Formula & Space group & System & Theory & Remark & max. principal κL (300 K, BTE, r2SCAN) [W m⁻¹ K⁻¹] & Isotropic average of the lattice thermal conductivity tensor at 300 K without isotopic disorder (phonon Boltzmann equation, r2SCAN meta-GGA) [W m⁻¹ K⁻¹] & a-axis lattice thermal conductivity at 300 K (r2SCAN, phonon BTE) [W m⁻¹ K⁻¹] & Component of the lattice thermal conductivity tensor along b at 300 K (DFT-r2SCAN, BTE) [W m⁻¹ K⁻¹] & κL along c at 300 K (r2SCAN-BTE) [W m⁻¹ K⁻¹] \\
\hline
rhombohedral AsBi₃S₃ & R3m, no. 160 & temperature: 300 & r2SCAN+rVV10 & without scattering by electrons & 3.92 & 2.83 & 3.92 & 3.92 & 0.66 \\